Simulation summary

Within GGA-PBEsol, orthorhombic Br₃Cl₃Cs₂Pb₂ [Fmmm, orthorhombic] (remark: doubtful: the cell and its end members may not have kept one structure) is found to have an enthalpy of mixing ΔH_mix from the Pm-3m end members CsPbBr₃ and CsPbCl₃ of 1.962 meV/atom.
Within GGA-PBEsol, the (11-20) face of NiAs-type vanadium phosphide (12.4-Å-thick slab) is found to have a density of states within about 0.2 eV of the Fermi energy of 0.771 states/eV per atom.
Within PBEsol+U+D3, the (110) face of orthorhombic AgCu₃O₂ [Cmce, orthorhombic] (4.4-Å-thick slab) (remark: doubtful: the cells may differ in a second way, such as a distortion that only some of them made, so their differences needn't come from the stated change) is found to have a CBM depth below vacuum of 4.5 eV.
Within GGA-PBEsol, a (100) film of MoO2 (about 9 Å thick, with S for the outermost O) (remark: doubtful) is found to have a density of states within about 0.2 eV of the Fermi energy of 0.418 states/eV per atom, a spin polarization around the Fermi energy of -1.28 % and a maximum atom-resolved spin moment of 1.607 Bohr magnetons.
Within r²SCAN, the (001) face of monoclinic Mg₄Ni₃ [C2/m, monoclinic] (16.0-Å-thick slab) is found to have a vacuum work function of 3.8 eV.
The Ge_C defect (next to 4 Ta and 2 Zr) in tetragonal C₅Ta₄Zr [I4/m, tetragonal] (on 1 of 15 sublattice sites) was studied in GGA-PBEsol, where its density of states within about 0.4 eV of the Fermi energy equals 0.319 states/eV per atom.
The (11-20) face of trigonal CGa₂O [P3m1, trigonal] (6.7-Å-thick slab) was studied in r²SCAN (remark: doubtful: it includes the strain energy of another functional's geometry), where its E_surf equals 1.2 J/m^2.
An atomically thin sheet of orthorhombic Br₂N₂NbSc [Pmm2, orthorhombic] (1L nanosheet) was studied in HSE (remark: doubtful), where its CBM depth below vacuum equals 5.8 eV.
W substituting for Re in hexagonal ReB2 [P63/mmc] (1 in 8) was studied in GGA-PBE, where its lattice parameter a equals 2.912 Å, its length of lattice vector c equals 7.528 Å, its average nearest-neighbor distance at the 8-coordinate dopant site equals 2.273 Å and its change in cell volume per atom equals 0.540 %.
tetragonal CoFe₂Ni [P4/mmm, tetragonal] was studied in PET-OMat-S (machine-learned potential), where its V/N equals 11 Å³/atom.
Within GGA-PBEsol, monoclinic Al₁₀CuLiO₁₆ [P2/m, monoclinic] is found to have a computed largest energy gap near the Fermi level of 0.636 eV and a computed highest occupied to lowest unoccupied eigenvalue gap of 0.548 eV.
The (10-10) surface of Sc2InN3 [P-3m1] (11.3 Å film) was studied in GGA-PBEsol, where its CBM depth below vacuum equals 3.4 eV.
monoclinic C₅GeSi₂ [Cm, monoclinic] was studied in r²SCAN, where its shortest nearest-neighbor distance equals 1.577 Å.
orthorhombic InN₃Y₂ [Pmmm, orthorhombic] was studied in GGA-PBEsol, where its polycrystalline shear wave velocity equals 4.028 km/s and its Debye temperature (elastic) equals 554.1 K.
Within r²SCAN, the (11-20) surface of Ga2NAs [R3m] (5.4 Å film) is found to have a CBM depth below vacuum of 4.5 eV.
Within DFT-LDA, the (001) face of C49 titanium disilicide (7.2-Å-thick slab) is found to have a density of states within about 0.2 eV of the Fermi energy of 0.462 states/eV per atom.